Calculated properties

formula & symmetry & method & magnetization M [μB per atom] \\
\hline
rhombohedral ordered Ba$_{0.2}$Sr$_{0.8}$O & R-3m, No. 166 & r2SCAN+rVV10 & 0.00 \\
Sr(SCN)2 & C2/c & DFT-r2SCAN & 0.00 \\
tetragonal V$_{3}$Cr$_{2}$ & I4/mmm, No. 139 & DFT-r2SCAN & 0.18 \\
permingeatite (Cu$_{3}$SbSe$_{4}$) & - & DFT-r2SCAN & 0.00 \\
Ca2TiSnGe2O10 & P-1, No. 2 & DFT-r2SCAN & 0.00 \\
rhombohedral ordered MgSe$_{0.5}$S$_{0.5}$ & R-3m, No. 166 & DFT-r2SCAN & 0.00 \\
rhombohedral SrHfO$_{3}$ (strontium hafnate) & R-3c, No. 167 & r2SCAN0 & 0.00 \\
BiScSe3 & Pnma & rev-vdW-DF2 & 0.00 \\